Computed values

compound; system; functional; remark; result
sapphire (alumina); substitutional niobium impurity at the aluminum site (NbAl), charge -1, spin 3/2, about C3 symmetry, nucleus: Al with 6 O at 1.87 to 1.98 Å, 2.68 Å from the atom with the most spin; HSE06 hybrid DFT; -; "²⁷Al quadrupolar coupling constant 1.90 MHz; electric field gradient asymmetry parameter 0.00; integrated spin magnetization in the atom's Voronoi volume 0.016 electrons; local s-channel spin population (PAW-sphere projection) -0.001 electrons; p-orbital spin population in the atom's PAW sphere 0.001 electrons; Nd↑ − Nd↓ in the atom's PAW sphere 0.004 electrons"
wurtzite aluminum nitride; substitutional germanium impurity at the aluminum site complexed with a substitutional germanium impurity at the aluminum site (GeAl–GeAl), charge +1, spin 1/2, about Cs symmetry, nucleus: Al with 4 N at 1.88 to 1.90 Å, 6.23 Å from the atom with the most spin, mean of 2 alike; PBEsol on HSE06 geometries; this charge is never the stable one; "²⁷Al quadrupolar coupling constant 1.79 MHz; integrated spin magnetization in the atom's Voronoi volume 0.004 electrons"